First-principles data

| Formula | Case | Method | Mean distance from O to 2 Si neighbours (for the defect's O, 64-site cell, one k-point) [Å] |
|---|---|---|---|
| diamond cubic elemental silicon | O_{i}-Sb_{Si} complex, +1 charge state, slightly distorted from Cs to C1 symmetry | RPBE at r2SCAN's lattice | 1.632 |